Simulation summary

Crystal & Space group & Case & Theory & Remark & Result \\
\hline
monoclinic C$_{4}$Se$_{6}$ & No. 14 & - & rVV10 & - & lattice parameter along the a axis 6.475 angstrom; lattice parameter b 6.587 angstrom; c-axis length 10.78 angstrom; calculated density 3.889 g/cm3; mean nearest-neighbour (NN) spacing 1.765 angstrom; β (conventional cell) 104.2 deg \\
orthorhombic B$_{4}$PuRu & No. 65 & - & PBEsol & not the ground state & lattice parameter along the a axis 7.318 angstrom; lattice parameter b 9.371 angstrom; c-axis length 3.471 angstrom; calculated density 10.84 g/cm3; mean nearest-neighbour (NN) spacing 1.980 angstrom; shortest B–neighbor distance in the first coordination shell 1.733 angstrom \\
tetragonal AgCaFTe & No. 129 & under uniaxial strain of +0.5% in the [001] direction & HSE06 & - & lattice parameter along the a axis 4.168 angstrom; c-axis length 9.704 angstrom; calculated density 5.803 g/cm3; mean nearest-neighbour (NN) spacing 2.658 angstrom; shortest Ca–neighbor distance in the first coordination shell 2.417 angstrom; maximum first-shell Ca–neighbour separation r$_{max}$ 2.417 angstrom \\
trigonal MoNbTe$_{4}$ & No. 164 & (0001) biaxial strain, ε = +2% & r²SCAN+rVV10 & - & lattice parameter along the a axis 3.689 angstrom; c-axis length 27.72 angstrom; calculated density 7.108 g/cm3; mean nearest-neighbour (NN) spacing 2.777 angstrom; shortest Te–neighbor distance in the first coordination shell 2.753 angstrom; maximum first-shell Te–neighbour separation r$_{max}$ 2.802 angstrom \\